r2SCAN+rVV10 gives rock-salt ZnO co-doped with 4.17 at.% Na and 4.17 at.% Y (cation basis) (stress-free, Zn44Na2Y2O48 SQS supercell, one configuration) a Bader charge of Zn (average) of 1.33 e, a Bader charge of Y (average) of 2.17 e, a Bader charge of Na (average) of 0.85 e and a Bader charge of O (average) of -1.34 e.
r2SCAN+rVV10 gives lanthanum-doped zinc blende Zn0.67Mg0.33O, 12.5% of cation sites, with vacancy compensation on 6.25% of cation sites (stress-free, Zn23Mg16La6O48 SQS supercell, one configuration) a Bader charge of Zn (average) of 1.25 e, a Bader charge of Mg (average) of 1.73 e, a Bader charge of La (average) of 2.09 e and a Bader charge of O (average) of -1.44 e.